formula & symmetry & case & functional & result & experimental value \\
\hline
hexagonal FeGe & P6/mmm & - & DFT-r2SCAN & calculated density 7.27 g cm⁻³; decomposition energy (negative if stable) 58 meV/atom; cohesive energy (E_coh) 4.26 eV per atom; density of states at the Fermi level 0.64 per eV per atom & - \\
hexagonal BaGe2NbN5 & P63mc & - & DFT-r2SCAN & calculated density 6.04 g cm⁻³; decomposition energy (negative if stable) 37 meV/atom; cohesive energy (E_coh) 5.14 eV per atom & - \\
monoclinic MoMn2O6 & P2/c & - & r²SCAN+U & calculated density 4.86 g cm⁻³; decomposition energy (negative if stable) 23 meV/atom & - \\
hexagonal ZnFeP2 & P63/mmc & - & DFT-r2SCAN & calculated density 5.04 g cm⁻³; decomposition energy (negative if stable) 288 meV/atom; cohesive energy (E_coh) 3.31 eV per atom; density of states at the Fermi level 0.33 per eV per atom & - \\
hexagonal NiTe & - & - & DFT-r2SCAN & calculated density 8.36 g cm⁻³; decomposition energy (negative if stable) 46 meV/atom; cohesive energy (E_coh) 3.61 eV per atom; density of states at the Fermi level 0.62 per eV per atom & density = 8.47 g/cm³ (imgreite, calculated from X-ray cell), cohesive energy = 660 kJ/mol (heats of formation) \\
monoclinic Al12Ni7Na9O36 & C2/m & - & DFT-r2SCAN & calculated density 3.82 g cm⁻³; decomposition energy (negative if stable) 50 meV/atom; cohesive energy (E_coh) 5.18 eV per atom & - \\
hexagonal Re10W2C7 & P-6m2 & - & DFT-r2SCAN & calculated density 17.92 g cm⁻³; decomposition energy (negative if stable) 7 meV/atom; cohesive energy (E_coh) 7.71 eV per atom; density of states at the Fermi level 0.21 per eV per atom & - \\
tetragonal MoInAuS4 & P-4m2 & - & r²SCAN+rVV10 & calculated density 6.34 g cm⁻³; decomposition energy (negative if stable) 168 meV/atom; cohesive energy (E_coh) 4.09 eV per atom; density of states at the Fermi level 0.38 per eV per atom & - \\
rhombohedral Rh2Mg3Sb4 & R-3m & - & r²SCAN+rVV10 & calculated density 6.22 g cm⁻³; decomposition energy (negative if stable) 134 meV/atom; cohesive energy (E_coh) 3.55 eV per atom; density of states at the Fermi level 0.54 per eV per atom & - \\
rhombohedral Ga2Mn9Ti6Si & R-3m & - & DFT-r2SCAN & calculated density 6.15 g cm⁻³; cohesive energy (E_coh) 4.02 eV per atom; density of states at the Fermi level 0.685 per eV per atom & - \\
orthorhombic Sc2Te2S & Pbcn & - & r²SCAN+rVV10 & calculated density 4.76 g cm⁻³; decomposition energy (negative if stable) 82 meV/atom; cohesive energy (E_coh) 4.92 eV per atom & - \\
monoclinic V2La2Ge3 & C2/m & - & DFT-r2SCAN & calculated density 6.34 g cm⁻³; decomposition energy (negative if stable) 42 meV/atom; cohesive energy (E_coh) 4.79 eV per atom; density of states at the Fermi level 0.35 per eV per atom & - \\
orthorhombic Ga2Mn3Si4 & Cmcm & - & DFT-PBEsol & calculated density 6.13 g cm⁻³; decomposition energy (negative if stable) 56 meV/atom; density of states at the Fermi level 0.26 per eV per atom & - \\
tetragonal Y5N4 & I4/mmm & - & DFT-r2SCAN & calculated density 5.62 g cm⁻³; decomposition energy (negative if stable) 40 meV/atom; cohesive energy (E_coh) 6.12 eV per atom; density of states at the Fermi level 0.27 per eV per atom & - \\
monoclinic Ga3N2 & Pm & - & DFT-r2SCAN & calculated density 6.09 g cm⁻³; decomposition energy (negative if stable) 34 meV/atom; cohesive energy (E_coh) 4.11 eV per atom; density of states at the Fermi level 0.07 per eV per atom & - \\
AgAu5Se3 & P-1 & - & r²SCAN+rVV10 & calculated density 11.46 g cm⁻³; decomposition energy (negative if stable) 74 meV/atom; cohesive energy (E_coh) 3.38 eV per atom; density of states at the Fermi level 0.05 per eV per atom & - \\
trigonal AlSi3C3N & P3m1 & - & DFT-r2SCAN & calculated density 3.23 g cm⁻³; decomposition energy (negative if stable) 30 meV/atom; cohesive energy (E_coh) 6.26 eV per atom & - \\
orthorhombic Cu2PdLa & Pnma & - & r²SCAN+rVV10 & calculated density 8.43 g cm⁻³; decomposition energy (negative if stable) 79 meV/atom; cohesive energy (E_coh) 4.59 eV per atom; density of states at the Fermi level 0.61 per eV per atom & - \\
monoclinic Ba3Sb2P4 & P21/c & - & DFT-r2SCAN & calculated density 4.69 g cm⁻³; decomposition energy (negative if stable) 70 meV/atom; cohesive energy (E_coh) 3.65 eV per atom & - \\
orthorhombic SnRuSi2As5 & Pca21 & - & r²SCAN+rVV10 & calculated density 5.84 g cm⁻³; decomposition energy (negative if stable) 95 meV/atom; cohesive energy (E_coh) 4.04 eV per atom; density of states at the Fermi level 0.26 per eV per atom & - \\
tetragonal Mn2TeCl2 & I-4m2 & - & r²SCAN+rVV10 & calculated density 3.82 g cm⁻³; decomposition energy (negative if stable) 92 meV/atom; cohesive energy (E_coh) 3.54 eV per atom & - \\
CuIn2AsSe2 & I-4m2 & - & DFT-r2SCAN & calculated density 5.62 g cm⁻³; decomposition energy (negative if stable) 10 meV/atom; density of states at the Fermi level 0.00 per eV per atom & - \\
monoclinic Si2O3I2 & C2 & - & r²SCAN+rVV10 & calculated density 3.24 g cm⁻³; decomposition energy (negative if stable) 56 meV/atom; cohesive energy (E_coh) 5.04 eV per atom & - \\
orthorhombic Ru5Mg & Pbcm & no spin & DFT-r2SCAN & calculated density 9.86 g cm⁻³; cohesive energy (E_coh) 5.50 eV per atom; density of states at the Fermi level 0.76 per eV per atom & - \\